- monoclinic Nb2RhIrGe2 [#6]: DFT (r2SCAN) Ge 4s electron count per atom (filled states) 1.4, germanium 4s band centre (filled states only, valence band top at zero) -8.82 eV, Ge 4p electron count per atom (filled states) 3.0, germanium 4p band centre (filled states only, valence band top at zero) -2.92 eV
- monoclinic C26H39Cl2N2O4Sc [#5]: r2SCAN+rVV10 N 2p electron count per atom (filled states) 3.7, nitrogen 2p band centre (filled states only, valence band top at zero) -3.54 eV, H 1s electron count per atom (filled states) 0.7, hydrogen 1s band centre (filled states only, valence band top at zero) -5.04 eV, Sc 3d electron count per atom (filled states) 1.3, scandium 3d band centre (filled states only, valence band top at zero) -1.68 eV
- Ce4C2IBr4 [C2/m]: r2SCAN+rVV10 Ce 5d electron count per atom (filled states) 1.9, centre of gravity of the occupied Ce 5d states with respect to the Fermi energy -3.56 eV, Ce 4f electron count per atom (filled states) 1.2, centre of gravity of the occupied Ce 4f states with respect to the Fermi energy -0.55 eV, C 2p electron count per atom (filled states) 3.0, centre of gravity of the occupied C 2p states with respect to the Fermi energy -3.80 eV
- triclinic C12H12N2O2S2 [#2]: r2SCAN+rVV10 N 2p electron count per atom (filled states) 3.5, nitrogen 2p band centre (filled states only, valence band top at zero) -4.51 eV, S 3p electron count per atom (filled states) 3.9, sulfur 3p band centre (filled states only, valence band top at zero) -3.47 eV
- orthorhombic C5H5CuN4 [#29]: r2SCAN+rVV10 H 1s electron count per atom (filled states) 0.5, hydrogen 1s band centre (filled states only, valence band top at zero) -7.52 eV
- ScRh3Al2 [P4/mmm]: DFT (r2SCAN) Sc 3d electron count per atom (filled states) 1.8, centre of gravity of the occupied Sc 3d states with respect to the Fermi energy -3.01 eV, Rh 4d electron count per atom (filled states) 8.5, centre of gravity of the occupied Rh 4d states with respect to the Fermi energy -3.28 eV, Al 3p electron count per atom (filled states) 2.1, centre of gravity of the occupied Al 3p states with respect to the Fermi energy -4.41 eV
- BaCaPd10 [Pmmm]: DFT (r2SCAN) Ba 5p electron count per atom (filled states) 6.0, centre of gravity of the occupied Ba 5p states with respect to the Fermi energy -12.72 eV, Pd 4d electron count per atom (filled states) 9.4, centre of gravity of the occupied Pd 4d states with respect to the Fermi energy -2.45 eV
- Cs2RbNpO5 [Immm]: DFT (r2SCAN) Cs 5p electron count per atom (filled states) 5.9, cesium 5p band centre (filled states only, valence band top at zero) -7.62 eV, Rb 4p electron count per atom (filled states) 6.0, rubidium 4p band centre (filled states only, valence band top at zero) -9.89 eV, Np 6d electron count per atom (filled states) 1.8, neptunium 6d band centre (filled states only, valence band top at zero) -3.11 eV